Simulation summary

[r2SCAN meta-GGA] a-InGaZnO4, O atom (bonded to 1 In, 1 Ga and 2 Zn; 3.37 Å from the defect) at an O vacancy holding one H (charge +1; as H on metal; the missing O was bonded to 3 In and 1 Ga; nearest metals In at 2.1 Å, In at 2.2 Å, Ga at 2.3 Å, In at 2.3 Å and Ga at 3.3 Å) (remark: such values missed their lab check; a learned potential made the glass): NQCC C_Q for ¹⁷O = -2.96 MHz, quadrupole asymmetry parameter η = 0.73